Calculated properties

Within TASK, Ga-vacancy defect near the interface of a pseudomorphically strained Al0.25Ga0.75N epilayer on GaN(0001) (depth 4.2 Å in GaN, interface 2 = N-polar (000-1) GaN meeting Al0.25Ga0.75N, 4 N nearest neighbours) (remark: one site in one model; a metastable level in HSE06; a broken-symmetry spin state; the same calculation in HSE06 missed its lab check) is found to have a Fermi level position above the GaN VBM where the stable charge state changes between +1 and 0 of 0.07 eV.
a V_N carrying 2 extra F atoms near the HfO2/GaN(0001) heterointerface (1.5 Å deep in GaN, interface 1, Ga-face (0001) GaN/HfO2) was studied in TASK (remark: one site in one model; one charge is only metastable; includes a wider rearrangement of the stack; the same calculation in HSE06 missed its lab check), where its Fermi level position above the GaN VBM where the stable charge state changes between +1 and 0 equals 3.75 eV.
Within HISS, a Ga vacancy near the interface of SiO2 on polar GaN (depth 3.9 Å in GaN, interface 2 = N-polar (000-1) GaN meeting SiO2, 4 N nearest neighbours) (remark: one site in one model; the same calculation in HSE06 missed its lab check) is found to have a Fermi level position above the GaN VBM where the stable charge state changes between 0 and -1 of 1.69 eV and a Fermi level position above the GaN VBM where the stable charge state changes between -1 and -2 of 2.20 eV.